Formula & Symmetry & Case & Method & Remark & Log10 of the vacancies per host atom needed to trap half of the H (100 °C) & Log10 of the vacancies per host atom needed to trap half of the H (400 °C) & Log10 of the vacancies per host atom needed to trap half of the H (800 °C) \\
\hline
Ta2AlC & P6_3/mmc, No. 194 & H bound to the C vacancy & DFT-r2SCAN & not checked against measurements & -13.3 & -7.5 & -4.8 \\
Ti2AlC & P63/mmc & H trapped at a vacancy of Ti & RPBE on rescaled r²SCAN geometries & not checked against measurements; the lone vacancy reconstructs, with one Al atom moved from its own site to a site of Ti & -10.5 & -5.8 & -3.6 \\
ZrN & Fm-3m & H trapped at a vacancy of Zr & DFT-r2SCAN & not checked against measurements & -9.0 & -5.4 & -3.8 \\